PET-OMAD-S+D3(BJ) (machine-learned potential) gives MoSeTe in P63mc a Voigt–Reuss–Hill shear modulus of 47.17 GPa, a polycrystalline Young's modulus (Hill) of 119.3 GPa, an elastic modulus C<sub>11</sub> of 181.8 GPa, an elastic modulus C<sub>12</sub> of 45.54 GPa, an elastic modulus C<sub>13</sub> of 41.19 GPa and an elastic modulus C<sub>33</sub> of 145.7 GPa.
MACE-MPA-0+D3(BJ) (machine-learned potential) predicts that ordered GaSe<sub>0.625</sub>S<sub>0.375</sub> in P3m1, no. 156 has a Voigt–Reuss–Hill shear modulus of 21.46 GPa, a polycrystalline Young's modulus (Hill) of 53.76 GPa, an elastic modulus C<sub>11</sub> of 99.64 GPa, an elastic modulus C<sub>12</sub> of 30.52 GPa, an elastic modulus C<sub>13</sub> of 11.62 GPa and an elastic modulus C<sub>33</sub> of 47.41 GPa.
MACE-MPA-0 (machine-learned potential) gives ordered Zr<sub>1.5</sub>Hf<sub>0.5</sub>CrN<sub>3</sub> in P-62m, no. 189 a Voigt–Reuss–Hill shear modulus of 91.10 GPa, a polycrystalline Young's modulus (Hill) of 234.2 GPa, an ω<sub>max</sub>(Γ) of the simulation cell of 602.3 cm-1, a ZrHfN<sub>2</sub>–ZrCrN<sub>2</sub> mixing energy (P-6m2 endmembers as reference) of -8.396 meV per atom, an isotropic Poisson ratio (VRH) of 0.286 and a polycrystalline longitudinal elastic wave velocity v<sub>l</sub> of 6.140 km s⁻¹.
MACE-MPA-0 (machine-learned potential) gives YSi<sub>2</sub>TaO<sub>8</sub> in I-4m2, no. 119 a Voigt–Reuss–Hill shear modulus of 85.97 GPa, a polycrystalline Young's modulus (Hill) of 224.8 GPa, an elastic modulus C<sub>11</sub> of 352.9 GPa, an elastic modulus C<sub>12</sub> of 68.89 GPa, an elastic modulus C<sub>13</sub> of 122.8 GPa and an elastic modulus C<sub>33</sub> of 438.3 GPa.
DFT (PBEsol) gives cubic AlN in F-43m, no. 216 a Voigt–Reuss–Hill shear modulus of 119.7 GPa, a polycrystalline Young's modulus (Hill) of 299.9 GPa, an elastic modulus C<sub>11</sub> of 288.5 GPa, an elastic modulus C<sub>12</sub> of 159.0 GPa, an elastic modulus C<sub>44</sub> of 180.5 GPa and an isotropic Poisson ratio (VRH) of 0.253. Experiment gives AlN (P63mc) a shear modulus of 127 GPa (ceramic, hot pressed, 1% porosity) and a Poisson's ratio of 0.245 (ceramic, hot pressed, nearly 100% dense). Experiment gives AlN (hexagonal, P63mc) a Young's modulus of 350 GPa (ceramic).
PET-OMat-S (machine-learned potential) gives Cd6Te3S2Se in Cm a Voigt–Reuss–Hill shear modulus of 14.21 GPa, a polycrystalline Young's modulus (Hill) of 38.22 GPa, an ω<sub>max</sub>(Γ) of the simulation cell of 251.5 cm-1 and a Cd<sub>6</sub>S<sub>5</sub>Se–Cd<sub>6</sub>Te<sub>5</sub>Se mixing energy (Cm endmembers as reference) of 17.16 meV per atom.
PET-OMAD-S (machine-learned potential) predicts that WTiO<sub>5</sub> in Pmn2<sub>1</sub>, no. 31 has a Voigt–Reuss–Hill shear modulus of 51.79 GPa and a polycrystalline Young's modulus (Hill) of 139.1 GPa.
r2SCAN meta-GGA gives β-Sn<sub>3</sub>N<sub>4</sub> a Voigt–Reuss–Hill shear modulus of 38.35 GPa, a polycrystalline Young's modulus (Hill) of 104.5 GPa, an elastic modulus C<sub>11</sub> of 165.5 GPa, an elastic modulus C<sub>12</sub> of 113.2 GPa, an elastic modulus C<sub>13</sub> of 78.10 GPa and an elastic modulus C<sub>33</sub> of 274.4 GPa. In experiments on Sn3N4 (γ, spinel, Fd-3m), the shear modulus is 64 GPa (nanoindentation).
PET-OMat-S (machine-learned potential) gives Al<sub>8</sub>YK in C2/m, no. 12 a Voigt–Reuss–Hill shear modulus of 23.02 GPa and a polycrystalline Young's modulus (Hill) of 60.77 GPa.
DFT (PBE) predicts that ordered Si<sub>0.375</sub>Ge<sub>0.625</sub> in P-43m, no. 215 has a Voigt–Reuss–Hill shear modulus of 52.55 GPa, a polycrystalline Young's modulus (Hill) of 126.2 GPa, an isotropic Poisson ratio (VRH) of 0.201, a Vickers hardness (empirical model) of 7.935 GPa, a polycrystalline longitudinal elastic wave velocity v<sub>l</sub> of 5.845 km s⁻¹ and an aggregate shear-wave velocity V<sub>S</sub> of 3.576 km s⁻¹.
MACE-MPA-0 (machine-learned potential) gives Ta<sub>8</sub>BC<sub>3</sub> in P422, no. 89 a Voigt–Reuss–Hill shear modulus of 107.1 GPa, a polycrystalline Young's modulus (Hill) of 283.4 GPa, an ω<sub>max</sub>(Γ) of the simulation cell of 483.9 cm-1, a Ta<sub>2</sub>B–Ta<sub>2</sub>C mixing energy (I4/mcm endmembers as reference) of 21.53 meV per atom, an isotropic Poisson ratio (VRH) of 0.323 and a polycrystalline longitudinal elastic wave velocity v<sub>l</sub> of 5.114 km s⁻¹.
GFN1-xTB (tight binding) predicts that SnGe4 in Imm2 has a Voigt–Reuss–Hill shear modulus of 30.88 GPa, a polycrystalline Young's modulus (Hill) of 80.60 GPa, an isotropic Poisson ratio (VRH) of 0.305 and a Vickers hardness (empirical model) of 4.662 GPa.
r²SCAN+rVV10 gives ordered InAs<sub>0.25</sub>P<sub>0.75</sub> in P-43m, no. 215 a Voigt–Reuss–Hill shear modulus of 32.61 GPa, a polycrystalline Young's modulus (Hill) of 84.27 GPa, an elastic modulus C<sub>11</sub> of 95.31 GPa, an elastic modulus C<sub>12</sub> of 53.56 GPa, an elastic modulus C<sub>44</sub> of 43.99 GPa and an isotropic Poisson ratio (VRH) of 0.292.
DFT (PBE) gives Ti<sub>3</sub>SrBa<sub>2</sub>O<sub>9</sub> in P-3m1, no. 164 a Voigt–Reuss–Hill shear modulus of 106.3 GPa, a polycrystalline Young's modulus (Hill) of 262.6 GPa, an ω<sub>max</sub>(Γ) of the simulation cell of 734.5 cm-1, an isotropic Poisson ratio (VRH) of 0.235, a polycrystalline longitudinal elastic wave velocity v<sub>l</sub> of 7.370 km s⁻¹ and an aggregate shear-wave velocity V<sub>S</sub> of 4.336 km s⁻¹.
PET-OMat-S (machine-learned potential) gives ordered KCl<sub>0.6</sub>Br<sub>0.4</sub> in C2/m, no. 12 a Voigt–Reuss–Hill shear modulus of 8.36 GPa and a polycrystalline Young's modulus (Hill) of 21.09 GPa.
MACE-MPA-0+D3(BJ) (machine-learned potential) gives HgBrI in P-4m2, no. 115 a Voigt–Reuss–Hill shear modulus of 4.77 GPa, a polycrystalline Young's modulus (Hill) of 12.66 GPa, an elastic modulus C<sub>11</sub> of 23.63 GPa, an elastic modulus C<sub>12</sub> of 5.01 GPa, an elastic modulus C<sub>13</sub> of 9.52 GPa and an elastic modulus C<sub>33</sub> of 14.67 GPa.
r2SCAN meta-GGA predicts that ScInAlBP4 in Cm has a Voigt–Reuss–Hill shear modulus of 42.83 GPa, a polycrystalline Young's modulus (Hill) of 107.3 GPa, an ω<sub>max</sub>(Γ) of the simulation cell of 644.4 cm-1, an isotropic Poisson ratio (VRH) of 0.253, a polycrystalline longitudinal elastic wave velocity v<sub>l</sub> of 6.050 km s⁻¹ and an aggregate shear-wave velocity V<sub>S</sub> of 3.478 km s⁻¹.
PET-OMat-S (machine-learned potential) gives TaSiC<sub>2</sub> in P6<sub>3</sub>mc, no. 186 a Voigt–Reuss–Hill shear modulus of 82.34 GPa, a polycrystalline Young's modulus (Hill) of 215.8 GPa, an elastic modulus C<sub>11</sub> of 342.4 GPa, an elastic modulus C<sub>12</sub> of 122.2 GPa, an elastic modulus C<sub>13</sub> of 90.71 GPa and an elastic modulus C<sub>33</sub> of 419.9 GPa.
PET-OMat-S (machine-learned potential) predicts that SnCuNi<sub>2</sub> in Ama2, no. 40 has a Voigt–Reuss–Hill shear modulus of 51.09 GPa, a polycrystalline Young's modulus (Hill) of 137.4 GPa, an isotropic Poisson ratio (VRH) of 0.345, a polycrystalline longitudinal elastic wave velocity v<sub>l</sub> of 4.807 km s⁻¹, an aggregate shear-wave velocity V<sub>S</sub> of 2.340 km s⁻¹ and an elastic Debye temperature θ<sub>D</sub> of 330.1 K.
SevenNet-0 (machine-learned potential) predicts that Ta<sub>2</sub>HfSi<sub>6</sub> in C222, no. 21 has a Voigt–Reuss–Hill shear modulus of 61.40 GPa, a polycrystalline Young's modulus (Hill) of 163.0 GPa, an isotropic Poisson ratio (VRH) of 0.327, a polycrystalline longitudinal elastic wave velocity v<sub>l</sub> of 5.254 km s⁻¹, an aggregate shear-wave velocity V<sub>S</sub> of 2.662 km s⁻¹ and an elastic Debye temperature θ<sub>D</sub> of 359.5 K.
PET-OMat-S+D3(BJ) (machine-learned potential) gives CdCaCl<sub>4</sub> in C2/m, no. 12 a Voigt–Reuss–Hill shear modulus of 9.20 GPa and a polycrystalline Young's modulus (Hill) of 23.74 GPa.
MACE-MPA-0 (machine-learned potential) gives ordered Ba<sub>0.5</sub>Sr<sub>0.5</sub>Rh<sub>2</sub>Ge<sub>2</sub> in C2/m, no. 12 a Voigt–Reuss–Hill shear modulus of 34.50 GPa, a polycrystalline Young's modulus (Hill) of 86.82 GPa, an isotropic Poisson ratio (VRH) of 0.258, a polycrystalline longitudinal elastic wave velocity v<sub>l</sub> of 3.789 km s⁻¹, an aggregate shear-wave velocity V<sub>S</sub> of 2.163 km s⁻¹ and an elastic Debye temperature θ<sub>D</sub> of 259.9 K.
MACE-MPA-0+D3(BJ) (machine-learned potential) gives SnHfSi<sub>2</sub>O<sub>8</sub> in I-4m2, no. 119 a Voigt–Reuss–Hill shear modulus of 95.26 GPa, a polycrystalline Young's modulus (Hill) of 249.0 GPa, an ω<sub>max</sub>(Γ) of the simulation cell of 984.6 cm-1, a HfSiO<sub>4</sub>–SnSiO<sub>4</sub> mixing energy (I41/amd endmembers as reference) of 11.14 meV per atom, an isotropic Poisson ratio (VRH) of 0.307 and a polycrystalline longitudinal elastic wave velocity v<sub>l</sub> of 7.457 km s⁻¹.
r2SCAN meta-GGA predicts that AlGaNAs in P222<sub>1</sub>, no. 17 has a Voigt–Reuss–Hill shear modulus of 60.77 GPa, a polycrystalline Young's modulus (Hill) of 154.4 GPa, an isotropic Poisson ratio (VRH) of 0.271, a Vickers hardness (empirical model) of 9.176 GPa, a polycrystalline longitudinal elastic wave velocity v<sub>l</sub> of 6.344 km s⁻¹ and an aggregate shear-wave velocity V<sub>S</sub> of 3.558 km s⁻¹.